DFT results

Compound; System; Theory; Remark; Result
rock-salt magnesium oxide; interstitial fluorine atom; hybrid DFT (HSE06); "the guest may have taken a host atom's site; this charge state isn't settled"; dNN(F–Mg) at q = +2 2.10 Å
HfO2 (polar orthorhombic Pca2₁) doped with Al on 6.25% of the cation sublattice and charge-balanced by vacancies on 1.56% of O sites; stress-free boundary conditions, one quasirandom Hf30Al2O63 simulation cell, whole-cell polarization switching that swaps polar and spacer layers; HSE06 on r2SCAN+rVV10 geometries; another path to the same state is lower; theoretical bandgap (at the transition state) 5.3 eV